At the HSE06 hybrid DFT level, an Y–P defect pair (Y<sub>Ge</sub>–P<sub>Ge</sub>) in quartz-type germanium oxide (charge +1, spin 1/2, about C1 symmetry, nucleus: Ge with 4 O at 1.74 Å, 3.68 Å from the atom with the most spin) (remark: a lower, rearranged state exists; the isotropic part lacks core polarization) shows a germanium-73 hyperfine tensor eigenvalue closest to zero of 0.52 MHz, a ⁷³Ge principal hyperfine coupling constant of intermediate magnitude of 0.67 MHz and a principal component of A(⁷³Ge) with the largest absolute value of 0.69 MHz. According to HSE06 hybrid DFT, a Ti interstitial defect (Ti<sub>i</sub>) in germanium-I (at the measured lattice, charge +2, spin 1, about C3v symmetry, nucleus: Ge with 4 Ge at 2.44 to 2.45 Å, 6.19 Å from the atom with the most spin, mean of 6 alike) (remark: the isotropic part lacks core polarization) has a germanium-73 hyperfine tensor eigenvalue closest to zero of -1.36 MHz, a ⁷³Ge principal hyperfine coupling constant of intermediate magnitude of -1.38 MHz and a principal component of A(⁷³Ge) with the largest absolute value of -1.57 MHz.